{"compound": "monoclinic (COS)(CO2)7", "space_group": "P21, #4", "system": "N_O defect", "method": "the study of a defect (r²SCAN+rVV10, along one configuration coordinate)", "width of the acceptor-related luminescence band at room temperature [eV]": 0.44, "defect Huang-Rhys factor S": 4.9}
{"compound": "hexagonal Sc2Ti3B2C4 (10-10) surface", "space_group": "P63/mmc, #194", "method": "r2SCAN", "E_surf [J/m2]": 2.54}
{"compound": "K2SbH", "space_group": "I4mm", "method": "r²SCAN+rVV10", "magnetization M [μB/atom]": 0.00}
{"compound": "orthorhombic Ca3Mg4Si4", "space_group": "Immm, #71", "method": "r2SCAN", "mean atomic volume [Å3/atom]": 21.9}
{"compound": "Os4ZnAl6Ge", "space_group": "P2", "method": "r2SCAN", "bulk modulus K [GPa]": 206}
{"compound": "hexagonal BaGa12O19", "space_group": "P63mc, #186", "method": "HSE06", "calculated bandgap energy [eV]": 4.09}
{"compound": "cubic MnIr4Ga3", "space_group": "Im-3m, #229", "method": "r2SCAN", "magnetization M [μB/atom]": 0.00}
{"compound": "orthorhombic Sr7Cu16HgO24", "space_group": "Pmm2, #25", "method": "r²SCAN+U", "magnetization M [μB/atom]": 0.00}
{"compound": "tetragonal NaLiZnGeO4", "space_group": "I-4, #82", "method": "r²SCAN+rVV10", "mean atomic volume [Å3/atom]": 11.7}
{"compound": "triclinic Ba7Ir2O13", "space_group": "P1, #1", "method": "r2SCAN", "shear modulus G [GPa]": 30, "elastic modulus [GPa]": 77}
{"compound": "ZnAl2P2S", "space_group": "Pmn21", "method": "HSE06", "remark": "or more", "HSE06 hole effective mass along the heaviest direction [m₀]": 50}
{"compound": "hexagonal Ca5V3O13", "space_group": "P63/m, #176", "method": "HSE06", "magnetization M [μB/atom]": 0.00}
{"compound": "monoclinic Cr7C5", "space_group": "C2/m, #12", "method": "r2SCAN", "bulk modulus K [GPa]": 224}
{"compound": "monoclinic K12Cd6Te11", "space_group": "Cm, #8", "method": "r²SCAN+rVV10", "bulk modulus K [GPa]": 18}
{"compound": "orthorhombic LaNiSi2 (111) surface", "space_group": "Cmcm, #63", "system": "no spin", "method": "r2SCAN", "electron work function [eV]": 3.76}
{"compound": "NiPb", "space_group": "P4/nmm", "system": "(111) surface, no spin", "method": "r2SCAN", "E_surf [J/m2]": 0.24}
{"compound": "Na2Y2Hg3", "space_group": "P4mm", "method": "r²SCAN+rVV10", "magnetization M [μB/atom]": 0.00}
{"compound": "cubic YPd6O8", "space_group": "Fm-3m, #225", "method": "r2SCAN", "ρ_calc [g/cm^3]": 6.44, "decomposition energy (negative if stable) [meV/atom]": 12, "atomization energy per atom [eV atom⁻¹]": 4.57, "electronic DOS g(E_F) [per eV per atom]": 0.63}
{"compound": "rhombohedral Ti2TaPo(PO4)6", "space_group": "R3, #146", "method": "r²SCANh", "remark": "the magnetic order is undecided", "magnetization M [μB/atom]": 0.00}
{"compound": "monoclinic LiInHfTeSe6", "space_group": "C2, #5", "method": "r²SCAN+rVV10", "magnetization M [μB/atom]": 0.00}
{"compound": "tetragonal Li2TeO4", "space_group": "P4122, #91", "method": "r2SCAN", "shear modulus G [GPa]": 46, "elastic modulus [GPa]": 115}
{"compound": "orthorhombic La11YRu36Si23C", "space_group": "Amm2, #38", "method": "r2SCAN", "mean atomic volume [Å3/atom]": 16.5}
{"compound": "monoclinic GdAl7Nb8O32", "space_group": "Pm, #6", "method": "HSE06", "calculated bandgap energy [eV]": 4.87}
{"compound": "cubic Y4Os2N", "space_group": "Fd-3m, #227", "method": "r2SCAN", "magnetization M [μB/atom]": 0.00}